First-principles data

Q: What does B3LYP give for SrMoWS6 (space group C2)?
A: The calculated band gap is 1.60 eV.

Task: estimate the r2SCAN+rVV10 result for GeH3BrClF (space group Pnma).
Answer: directional harmonic mean hole mass ⟨1/mh*⟩⁻¹ 2.492 mₑ